Calculated properties

Ga₃AuCa₂ (Cm, no. 8), -2.4% [001] uniaxial strain, lateral dimensions fixed by r²SCAN -> lowest optical phonon at the zone centre (negative if imaginary) 72.26 cm⁻¹
Al₂ZnCuBa₂ (P-6m2, no. 187) by r²SCAN (remark: doubtful) -> Drude plasma energy (along c) 1.527 eV, resistivity times mean free path, ρλ (along c) 64.77 10⁻¹⁶ Ω m²
W3Se4Te2 (P-3m1) by rVV10 -> volume 23.1 Å³/atom
PbCaBa₂Te₄ (P2/m, no. 10) by GGA-PBEsol -> hole mass (harmonic mean over directions) 0.536 m_e, shear modulus (Hill average) 19.87 GPa, Young's modulus (Hill average) 50.53 GPa, Poisson's ratio (Hill average) 0.271, longitudinal speed of sound in a polycrystal 3.304 km/s
Mg₄N₂Se (Cmcm, no. 63) by GGA-PBEsol (remark: without LO-TO splitting) -> highest zone-center phonon 609 cm-1
PtCs₂F₂Br₂ (Pmm2, no. 25) by HSE -> formation energy -1.80 eV/atom
ordered Cd₀.₄Hg₀.₂Zn₀.₄S (R3m, no. 160) by Stillinger-Weber (force field) -> volume 22.7 Å³/atom
TiPd2 (I4/mmm), -1% uniaxial strain along [001] by MEAM (force field) -> lowest optical phonon at the zone centre (negative if imaginary) 163.8 cm⁻¹